DFT results

self-trapped holes (a peroxide at charge +2) in amorphous In-Ga-Zn oxide (In:Ga:Zn = 1:1:2), on atoms within a few Å of an O site at the top of the valence band, originally bonded to Zn at 1.82 Å, Zn at 1.91 Å, In at 2.14 Å, Fermi level at the conduction band minimum, against the perfect film
functional: HSE06 (relaxed in HSE06)
remark: a learned potential made the glass; not checked against measurements, and a related check on crystals missed; one site in one model
formation energy (charge +2): 3.63 eV

AlH(CH3)2I adsorbed on Al-terminated θ-CuAl2(001)
functional: optB88-vdW//rev-vdW-DF2
remark: the same calculation in rev-vdW-DF2 missed its lab check
formation energy (against Al(s), CH4(g), HI(g) and H2(g)): -1.76 eV

Mo(cyclo[CCHCHCHCH])Cp adsorbed on Mo(321)
functional: RPBE//rev-vdW-DF2
remark: the same calculation in rev-vdW-DF2 missed its lab check
formation energy (against Mo(s), CH4(g) and H2(g)): 10.81 eV

Ti(N(CH3)2)2 on Al-terminated Al3Ti(110)
functional: rev-vdW-DF2
remark: this method missed its lab check
formation energy (against Ti(s), CH4(g), NH3(g) and H2(g)): 1.30 eV

CH3CHOH adsorbed on Ir(111) already carrying 11.6 F adatoms per square nanometre, 1.03 nm² cell
functional: optB88-vdW//rev-vdW-DF2
remark: the same calculation in rev-vdW-DF2 missed its lab check on clean surfaces
formation energy (against CH4(g), H2O(g) and H2(g)): -0.15 eV
change in adsorption energy from the clean surface (positive if weaker): -1.26 eV

CH3C(C)CH on the (111) surface of nickel
functional: r2SCAN+rVV10//rev-vdW-DF2
remark: the same calculation in rev-vdW-DF2 missed its lab check
formation energy (against CH4(g) and H2(g)): 4.49 eV

adsorbed SiH3SiH2 on Si-terminated Mo3Si(110)
functional: RPBE//rev-vdW-DF2
remark: the same calculation in rev-vdW-DF2 missed its lab check; an adsorbate has partly split
formation energy (against SiH4(g) and H2(g)): -1.08 eV

Ru(cyclo[C(CH2CH2)CHCHCHCHCH])(CH2CHCHCH2) adsorbed on Ru(10-15)
functional: rev-vdW-DF2
remark: this method missed its lab check; a bond is so stretched that an adsorbate may be little more than its pieces; some starts fell apart, so it may be short-lived
formation energy (against Ru(s), CH4(g) and H2(g)): 7.82 eV

Mo(N(CH3)2)3 adsorbed on Si-terminated tetragonal MoSi2(112)
functional: RPBE//rev-vdW-DF2
remark: the same calculation in rev-vdW-DF2 missed its lab check
formation energy (against Mo(s), CH4(g), NH3(g) and H2(g)): 6.34 eV

one F atom replacing one O atom in a-Ga2O3, at an O site originally bonded to Ga at 1.83 Å, Ga at 1.91 Å, Ga at 1.92 Å, Fermi level at the conduction band minimum, against ½F2 and ½O2
functional: HSE
remark: a learned potential made the glass; not checked against measurements; one site in one model
formation energy (charge +1): 0.75 eV

an interstitial O2 molecule in amorphous In-Ga-Zn oxide (In:Ga:Zn = 3:1:2), at a site beside a void where it rests at charge 0 as a triplet O2 molecule, with O bonded to no metal, and O bonded to no metal, Fermi level at the conduction band minimum, against O2 gas
functional: HSE
remark: a learned potential made the glass; not checked against measurements, and a related check on crystals missed; without dispersion; one site in one model; includes a lasting rearrangement of the glass
formation energy (charge -1): 0.51 eV
formation energy (charge -2): 0.26 eV

CNH2 adsorbed on Ru/Si-terminated CsCl-type RuSi(110)
functional: rev-vdW-DF2
remark: this method missed its lab check
formation energy (against CH4(g), NH3(g) and H2(g)): 1.47 eV

interstitial H near the interface of amorphous HfO2 on amorphous InGa3Zn2O8, 4.9 Å into the amorphous InGa3Zn2O8 from interface 1, bonded to 1 O at charge +1, bonded to 1 Ga + 1 Zn at charge -1, Fermi level at the VBM of amorphous InGa3Zn2O8, against H2 molecules
functional: HSE
remark: one site in one model; its depth differs with its charge; not checked against measurements
formation energy (charge +1): -3.55 eV

adsorbed Mo(HF)(NH)F2 on β-phase Mo2N(001) with a mixed Mo–N termination
functional: rev-vdW-DF2
remark: this method missed its lab check; some starts fell apart, so it may be short-lived
formation energy (against Mo(s), HF(g), NH3(g) and H2(g)): -2.89 eV

CH3C(CH)O adsorbed on Rh(111)
functional: r2SCAN+rVV10//rev-vdW-DF2
remark: the same calculation in rev-vdW-DF2 missed its lab check; the slab's lower magnetic state isn't used
formation energy (against CH4(g), H2O(g) and H2(g)): 2.62 eV

AlHCl adsorbed on Al/Ir-terminated IrAl(110)
functional: optB88-vdW//rev-vdW-DF2
remark: the same calculation in rev-vdW-DF2 missed its lab check; a bond is so stretched that an adsorbate may be little more than its pieces
formation energy (against Al(s) and HCl(g)): -3.47 eV